Computed values

At the DFT-PBEsol level, B4NP2As (space group #8) shows a N(E) within ~0.2 eV of E_F of 0.063 states/eV per atom, a G_H of 115.0 GPa, a polycrystalline Young's modulus (Hill) of 282.9 GPa, a Poisson's ratio (Hill) of 0.230, an aggregate compressional wave velocity V_P of 9.452 km/s and a v_t (polycrystal) of 5.598 km/s.

At the DFT-PBEsol level, Hf2Zr2CN (space group #65) shows a θ_D from the mean sound velocity of 424.2 K.

According to CHGNet 0.3.0 (machine-learned potential), the (11-20) surface plane of Sc2AsS (space group #166) (9.3 Å thick layer) has a surface formation energy of 0.53 J m⁻².

According to HSEsol, a bismuth substitutional on lead in Pb2CdS2Se (space group #139) (1/10 substitution) has a N(E) within ~0.4 eV of E_F of 0.154 states/eV per atom.

At the BEEF-vdW level, Ta3Ti2C5 (space group R-3m) shows a N(E) within ~0.4 eV of E_F of 0.299 states/eV per atom.

At the DFT (r2SCAN) level, a zirconium substitutional on titanium in TiTaCo3Cu (space group #160) (1/4 substitution) shows a N(E) within ~0.4 eV of E_F of 1.215 states/eV per atom.

According to DFT-PBEsol, a neutral platinum self-interstitial in Sr2RuPt3Ge4 (space group #115) (30-atom cell, μ_i = μ_i(pure element)) has a defect formation energy of 1.69 eV.

According to DFT-PBEsol, the (11-20) surface plane of CaNiO3 (space group #167) (10.6 Å thick layer) has a surface formation energy of 0.97 J m⁻².